Q: What does r2SCAN meta-GGA give for the point defect Cu(i)^{0} in SrPtH4 in Immm (supercell of 36 atoms)?
A: The maximum change in position of a host atom is 0.750 Å.

Task: estimate the r2SCAN meta-GGA result for a neutral H interstitial in Nb7Rh in R-3m (32-atom cell).
Answer: maximum change in position of a host atom 0.067 Å

Task: estimate the r2SCAN meta-GGA result for the point defect Xe(i)^{0} in LaRu in P63/mmc (supercell of 32 atoms).
Answer: maximum change in position of a host atom 1.138 Å

Task: estimate the r2SCAN meta-GGA result for the point defect Y(i)^{0} in Y4AuAg3 in P4/mmm (supercell of 32 atoms).
Answer: maximum change in position of a host atom 1.348 Å

Task: estimate the r2SCAN meta-GGA result for the point defect N(i)^{0} in Mo2Ir3Rh3 in P-6m2 (supercell of 24 atoms).
Answer: maximum change in position of a host atom 0.137 Å

Q: What does r2SCAN meta-GGA give for the point defect Li(i)^{0} in In5GaN4As2 in Cm (supercell of 24 atoms)?
A: The maximum change in position of a host atom is 0.111 Å.

Task: estimate the r2SCAN meta-GGA result for the point defect H(i)^{0} in Co9B2Ge4 in I-42m (supercell of 30 atoms).
Answer: maximum change in position of a host atom 0.152 Å

Task: estimate the r2SCAN meta-GGA result for the point defect Hf(i)^{0} in HfZrSn2S8 in C2/m (supercell of 24 atoms) (remark: doubtful: a label or description may not fit the structure that was computed).
Answer: maximum change in position of a host atom 3.592 Å

Q: What does r2SCAN meta-GGA give for the point defect O(i)^{0} in RuRh7 in Fm-3m (supercell of 32 atoms)?
A: The maximum change in position of a host atom is 0.262 Å.

Q: What does rVV10 give for the point defect O(i)^{0} in Ti3CrTe8 in R-3m (supercell of 24 atoms)?
A: The maximum change in position of a host atom is 1.337 Å.

Task: estimate the r2SCAN meta-GGA result for the point defect O(i)^{0} in Ca3Au8Sn3 in P-1 (supercell of 28 atoms).
Answer: maximum change in position of a host atom 0.599 Å

Q: What does r2SCAN meta-GGA give for the point defect H(i)^{0} in cubic Yb4As3 (supercell of 28 atoms)?
A: The maximum change in position of a host atom is 0.036 Å.

Task: estimate the r2SCAN meta-GGA result for the point defect Cu(i)^{0} in KH in Fm-3m (supercell of 32 atoms).
Answer: maximum change in position of a host atom 0.750 Å

Task: estimate the r2SCAN meta-GGA result for the point defect As(i)^{0} in Ga9NAs8 in P31m (supercell of 36 atoms).
Answer: maximum change in position of a host atom 0.994 Å

Q: What does r2SCAN meta-GGA give for a neutral Zr interstitial in LaZrGe in P4/nmm (24-atom cell)?
A: The maximum change in position of a host atom is 0.354 Å.

Q: What does r2SCAN meta-GGA give for the point defect C(i)^{0} in Cu2Zn3 in Fdd2 (supercell of 30 atoms) (remark: doubtful: the result may have an error that comes from the set-up or the analysis)?
A: The maximum change in position of a host atom is 0.951 Å.

Q: What does r2SCAN meta-GGA give for the point defect Mn(i)^{0} in MnPd5As in P4/mmm (supercell of 28 atoms)?
A: The maximum change in position of a host atom is 0.071 Å.

Task: estimate the r2SCAN meta-GGA result for the point defect H(i)^{0} in Hf3ZrN2 in C2/m (supercell of 36 atoms).
Answer: maximum change in position of a host atom 0.041 Å

Task: estimate the r2SCAN meta-GGA result for a neutral La interstitial in La2ScGe2 in P4/mbm (30-atom cell).
Answer: maximum change in position of a host atom 1.195 Å

Q: What does DFT (PBEsol) give for the point defect C(i)^{0} in Ti3IrCo2 in P4/mmm (supercell of 24 atoms)?
A: The maximum change in position of a host atom is 0.352 Å.

Q: What does r2SCAN meta-GGA give for a neutral Ar interstitial in antiperovskite Rb3AuO in Pm-3m (40-atom cell)?
A: The maximum change in position of a host atom is 0.558 Å.

Q: What does r2SCAN meta-GGA give for the point defect Zn(i)^{0} in MgCdZnO3 in P63mc (supercell of 48 atoms) (remark: doubtful: the result may have an error that comes from the set-up or the analysis)?
A: The maximum change in position of a host atom is 2.231 Å.

Q: What does r2SCAN meta-GGA give for the point defect V(Ti)^{0} (13-fold site) in Ti6Al2P in P-62m (supercell of 54 atoms)?
A: The maximum change in position of a host atom is 0.217 Å.

Task: estimate the r2SCAN+D3(BJ) result for the point defect O(i)^{0} in MgSnO2 in Aem2 (supercell of 32 atoms).
Answer: maximum change in position of a host atom 0.515 Å